Rh on Mo's site in free-standing monolayer 2H-MoSe2; rev-vdW-DF2 (remark: not checked against measurements); formation energy when neutral (from fcc Rh and bcc Mo): 2.93 eV
substitutional OH on the Se site in a freestanding 2H-WSe2 monolayer; rev-vdW-DF2 (remark: not checked against measurements); formation energy when neutral (from O2 gas, H2 gas and solid Se): -0.38 eV
Ru on W's site beside a vacancy of S in free-standing monolayer 2H-WS2; DFT-HSE06 (remark: a hybrid suits the metal reservoir poorly; a lower bound, as the guest's own compounds aren't counted; not checked against measurements); formation energy when neutral (W-rich, with Ru from hcp Ru): 2.75 eV; formation energy when neutral (S-rich, with Ru from hcp Ru): 1.38 eV
complex of Hf_Mo and a nearby H adatom in unsupported monolayer 2H-MoS2; DFT-HSE06 (remark: the same atoms are lower as another defect; a lower bound, as the guest's own compounds aren't counted; not checked against measurements); formation energy when neutral (Mo-rich, with Hf from hcp Hf and H from H2 gas): -0.01 eV; formation energy when neutral (S-rich, with Hf from hcp Hf and H from H2 gas): -2.93 eV
substitutional Mg on the Mo site in freestanding 2H-MoTe2 monolayer; DFT-HSE06 (remark: not checked against measurements); formation energy when neutral (from hcp Mg and bcc Mo): 2.31 eV
bismuth atom replacing sulfur in a free-standing 1T-HfS2 monolayer; r2SCAN+rVV10 (remark: not checked against measurements); formation energy when neutral (from solid Bi and α-S): 3.71 eV